Simulation summary

Formula  Space group  System  Functional  Remark  Result  experiment
CuAgZnSiS₄  I4̄, no. 82  -  LDA  -  CBM effective mass 0.18 m0  -
intermetallic Co₅Ni  P4/mmm, no. 123  -  HSE06  doubtful: the run may have ended in a false, metastable or unconverged electronic or spin state  near-Fermi-level density of states (DOS, window half-width ≈ 0.2 eV) 0.386 states/eV per atom; spin polarization around the Fermi energy -52.94 %; single-crystal elastic constant C11 121.6 GPa; single-crystal elastic constant C12 39.00 GPa; single-crystal elastic constant C13 157.4 GPa; single-crystal elastic constant C33 250.4 GPa  -
15R-SiC  -  uniaxially strained by -1.6% along [112̄0]  SevenNet-l3i5 (machine-learned potential)  without LO-TO splitting  top zone-centre optical mode 902 1/cm  unstrained SiC (15R, R3m): highest zone-centre phonon 965 cm⁻¹ (Raman)
GeAlSbSe  P3m1  -  BEEF-vdW  -  modulus of rigidity (Hill average) 10.87 GPa; E_VRH 27.09 GPa; single-crystal elastic constant C11 76.30 GPa; single-crystal elastic constant C12 16.51 GPa; single-crystal elastic constant C13 4.34 GPa  -
cesium potassium sodium telluride CsKNa₂Te₂  P4mm, no. 99  -  PET-OMat-S (machine-learned potential)  -  modulus of rigidity (Hill average) 7.27 GPa; E_VRH 18.80 GPa; single-crystal elastic constant C11 28.13 GPa; single-crystal elastic constant C12 6.10 GPa; single-crystal elastic constant C13 11.61 GPa; single-crystal elastic constant C33 21.09 GPa  -
Al₃Ga₂PAs₄  Imm2, no. 44  -  r2SCAN  -  calculated E_gap 1.75 eV  -
Sr₂P₂O₂S₃  C2/m, no. 12  -  TASK  -  CBM effective mass 0.45 m0  -
intermetallic RhPd₂Sn  P4/mmm, no. 123  -  RPA@PBEsol  doubtful: it includes the strain energy of another functional's geometry  heat of formation -0.42 eV per atom  -
ordered Ga₀.₄In₀.₆N  R3m, no. 160  -  MACE-MPA-0 (machine-learned potential)  without LO-TO splitting  top zone-centre optical mode 648 1/cm  -
yttrium indium oxide Y₇InO₁₂  Pm, no. 6  -  AK13  doubtful  reciprocal of the direction-averaged inverse hole effective mass 2.618 m0  -
intermetallic Mg₅Pd  P6̄2m, no. 189  -  HSE06  -  lowest zone-centre optic mode frequency (negative when imaginary) 80.06 1/cm  -
gallium scandium aluminum nitride GaSc₂AlN₄  Pmmm, no. 47  -  HSE06  -  calculated lowest direct band-gap energy E_dir 1.961 eV; reciprocal of the direction-averaged inverse hole effective mass 0.333 m0; modulus of rigidity (Hill average) 167.6 GPa; E_VRH 404.0 GPa; Hill-averaged Poisson ratio 0.205; polycrystalline longitudinal sound velocity 9.561 km s⁻¹  -